{"formula": "InN:Sn (P6₃mc) with [Sn] = 4.5×10²⁰ cm⁻³ (1.39% of In sites)", "case": "periodic array of neutral dopants, at the undoped r2SCAN lattice", "xc": "r²SCAN", "remark": "the same calculation in HSE06 missed its lab check", "change in optical m* on switching on spin-orbit coupling for the pristine host in the rigid-band approximation (RBA) at the same n-type carrier density [%]": 0.0}
{"formula": "Mg-doped GaSb (F-43m, 6.25% of Ga sites substituted, 1.1×10²¹ cm⁻³)", "case": "periodic array of neutral dopants, at the undoped r2SCAN+rVV10 lattice", "xc": "r²SCAN", "remark": "the same calculation in HSE06 missed its lab check", "spin-orbit-induced change in the Drude effective mass of the dopant-free host with the same number of holes in rigid bands [%]": 29}
{"formula": "ZnSe (F-43m) with Na on 1.56% of the Zn sites (3.4×10²⁰ cm⁻³)", "case": "periodic array of neutral dopants, at the undoped r2SCAN lattice", "xc": "r²SCAN", "remark": "the same calculation in HSE06 missed its lab check", "spin-orbit-induced change in the Drude effective mass of the dopant-free host with the same number of holes in rigid bands [%]": 15}
{"formula": "Sb-substituted 2H-MoTe₂ (P63/mmc, 1% of Te replaced, N_Sb = 2.6×10²⁰ cm⁻³)", "case": "bulk layered crystal, periodic array of neutral dopants, at the undoped r2SCAN+rVV10 lattice", "xc": "r²SCAN on r²SCAN+rVV10 geometries", "remark": "the same calculation in HSE06 missed its lab check", "spin-orbit-induced change in the Drude effective mass of the dopant-free host with the same number of holes in rigid bands [%]": -10}
{"formula": "Si-doped AlAs (F-43m, 6.25% of Al sites substituted, 1.4×10²¹ cm⁻³)", "case": "periodic array of neutral dopants, at the undoped r2SCAN lattice", "xc": "r²SCAN", "remark": "the same calculation in HSE06 missed its lab check", "change in optical m* on switching on spin-orbit coupling for the pristine host in the rigid-band approximation (RBA) at the same n-type carrier density [%]": 0.0}
{"formula": "InN (P63mc) with Si on 2.78% of the In sites (8.9×10²⁰ cm⁻³)", "case": "periodic array of neutral dopants, at the undoped r2SCAN lattice", "xc": "r²SCAN", "remark": "the same calculation in HSE06 missed its lab check", "change in optical m* on switching on spin-orbit coupling for the pristine host in the rigid-band approximation (RBA) at the same n-type carrier density [%]": 0.0}